r²SCAN predicts that the neutral Cs vacancy (VCs) (next to 1 P) in tetragonal AsCs2PSr2 in P4mm (24-atom cell) has a net magnetic moment of the simulation cell (spin only) of 0.924 Bohr magnetons and a largest on-site spin moment of 0.123 Bohr magnetons. rSCAN gives In on the Al site (InAl) (site 1 of 3) in monoclinic Al6HfMgN8 in C2/m (1 in 12) a computed widest gap in the density of states around E_F of 1.875 eV and a computed ε(lowest unoccupied) − ε(highest occupied) of 1.875 eV. GAM predicts that orthorhombic Br2Cl6Cs3Ge2Rb in Amm2 has a formation enthalpy of -1.5 eV/atom. HSE12s gives the monoclinic AuPt2Zn6 (010) surface in C2/m (5.7 Å film) a computed E_g of 0.0 eV. HSE predicts that Ga2AsSb in Pmn21 has an a of 4.182 Å, a unit-cell parameter b of 16.72 Å, a lattice constant c of 5.906 Å, a density of 5.406 g cm⁻³, an average nearest-neighbor distance ⟨d_NN⟩ of 2.511 Å and a shortest interatomic distance of 2.461 Å. HSE gives a neutral In-on-Ni antisite defect (InNi) in hexagonal AuIn2Ni3 in P-6m2 (36-atom cell) a DOS within ~0.4 eV of E_F of 0.357 states/eV per atom. PET-OMat-S (machine-learned potential) gives a neutral Cu-on-Al antisite defect (CuAl) (12-fold site) in orthorhombic Al4Cu2Ir in Cmmm (28-atom cell, from the pure elements) an E_f of 0.8 eV. GGA-PBEsol predicts that Cd on the Mg site (CdMg) (next to 2 Ag, 9 Mg and 3 Rh) in monoclinic AgMg3Rh in C2/c (1 in 18) has a DOS within ~0.4 eV of E_F of 0.389 states/eV per atom.